{"formula": "Cs₂MoTlF₆(110)", "sg": "Fm-3m, no. 225", "case": "film thickness 6.8 Å", "xc": "r2SCAN meta-GGA", "net magnetization [Bohr magnetons per atom]": 0.3}
{"formula": "Ru₃Ga(0001)", "sg": "P6₃/mmc, no. 194", "case": "film thickness 4.4 Å", "xc": "DFT-LDA", "net magnetization [Bohr magnetons per atom]": 0.0}
{"formula": "FeCo₂(0001)", "sg": "P-3m1, no. 164", "case": "film thickness 18.5 Å", "xc": "GGA-PBEsol", "net magnetization [Bohr magnetons per atom]": 2.0}
{"formula": "MnCo3", "sg": "Pmmm", "case": "(110) surface, 6.1 Å film", "xc": "vdW-DF", "net magnetization [Bohr magnetons per atom]": 2.1}
{"formula": "Mo2Fe", "case": "(001) film, about 13 Å thick ({110} on the underlying cubic axes)", "xc": "GGA-PBE", "net magnetization [Bohr magnetons per atom]": 0.7}
{"formula": "Mn2CoCuSb2", "sg": "P-4m2", "xc": "MS2", "net magnetization [Bohr magnetons per atom]": 1.3}
{"formula": "HfNbVTiO₈", "sg": "Pmmm, no. 47", "xc": "GGA-PBEsol", "net magnetization [Bohr magnetons per atom]": 0.1}
{"formula": "Sr₂TiRuO₆", "sg": "P4/mmm, no. 123", "xc": "GGA-PBE", "net magnetization [Bohr magnetons per atom]": 0.1}
{"formula": "PdNi", "case": "(100) film, about 13 Å thick ({111} on the underlying cubic axes)", "xc": "LDA (VWN)", "net magnetization [Bohr magnetons per atom]": 0.5}
{"formula": "CoCu₃Al₂(11-20)", "sg": "R-3m, no. 166", "case": "film thickness 5.8 Å", "xc": "GGA-PBEsol", "net magnetization [Bohr magnetons per atom]": 0.2}
{"formula": "Mn₂Fe₄CoNi", "sg": "P4mm, no. 99", "xc": "GGA-PBEsol", "net magnetization [Bohr magnetons per atom]": 1.9}
{"formula": "NiFe(001)", "sg": "Pmma, no. 51", "case": "film thickness 17.2 Å", "xc": "r2SCAN meta-GGA", "net magnetization [Bohr magnetons per atom]": 1.8}